Computed values

At the DFT-r2SCAN level, cleavage through a sheet of Bi on Cu sites in the (111) plane of Cu (space group Fm-3m) (18.09 Bi per nm² or 1 per primitive cell of the plane, neutral cell, cut between atomic planes 2.06 Å apart) (remark: this method missed its lab check; the guests by themselves already part the crystal) shows a change in relaxed cleavage energy per bismuth atom (energy of segregation from the crystal to the cleaved surface, negative means embrittlement) of -0.76 eV and a relative change in relaxed work of separation with respect to the pure crystal of -69.7 %.